Computed values

When CeN (space group Fm-3m) is calculated with revPBE, the lattice parameter along the a axis is 5.081 Å. Experimentally, it has a = 5.02 Å (NaCl type). When NaB3O5 (sodium triborate) (space group P21/c) is calculated with GGA-PBE, the calculated band gap is 5.26 eV.